Computed values

Within HISS, the (11-20) surface of ZrTa3Al2C2 (space group P3m1) (4.7 Å film) is found to have a work function of 3.79 eV.
A neutral Ta vacancy in TaRhCoZn (space group I-4m2) (32-atom cell) was studied in HISS, where its density of states within about 0.4 eV of the Fermi level equals 0.365 states/eV per atom.
Within r2SCAN, W substituting for Sc in ScFe4Ga (space group F-43m) (1 in 4) is found to have a density of states within about 0.4 eV of the Fermi level of 0.770 states/eV per atom, a spin polarisation near the Fermi level of -24.30 %, a net spin moment of the cell of 33.71 μB and a largest spin moment on one atom of 2.509 μB.
Within PBEsol, Sn on the Ga site (site 3 of 4) in InGa4P4As (space group Cm) (1 out of 12) is found to have a substitution energy of 1.62 eV.